r2SCAN meta-GGA gives LaYRhGe (Amm2, no. 38) an absorption cross section per unit volume of a small sphere in water from 400 to 700 nm of 15 μm²/μm³ and an absorption cross section per unit volume of a small sphere in water from 700 to 1350 nm of 5.3 μm²/μm³.

r2SCAN meta-GGA gives Y2PtSi3 (P6/mmm) an absorption cross section per unit volume of a small sphere in water from 400 to 700 nm of 13 μm²/μm³ and an absorption cross section per unit volume of a small sphere in water from 700 to 1350 nm of 4.9 μm²/μm³.

r2SCAN meta-GGA gives PtZn₂ (Cmcm, no. 63) an absorption cross section per unit volume of a small sphere in water from 400 to 700 nm of 21 μm²/μm³ and an absorption cross section per unit volume of a small sphere in water from 700 to 1350 nm of 4.3 μm²/μm³.

r2SCAN meta-GGA gives La₂CoAl₈ (P4/mmm, no. 123) an absorption cross section per unit volume of a small sphere in water from 400 to 700 nm of 11 μm²/μm³ and an absorption cross section per unit volume of a small sphere in water from 700 to 1350 nm of 4.0 μm²/μm³.